Task: estimate the PBEsol result for ordered CsMg₀.₅Cd₀.₅As₀.₅P₀.₅ in I2₁2₁2₁.
Answer: energy of mixing from Cs2MgCdP2 and Cs2MgCdAs2 in the P-4m2 structure 1.996 meV/atom

Task: estimate the r²SCAN result for ordered CsMg₀.₅Cd₀.₅As₀.₂₅P₀.₇₅ in Fmm2.
Answer: energy of mixing from Cs2MgCdP2 and Cs2MgCdAs2 in the P-4m2 structure 1.583 meV/atom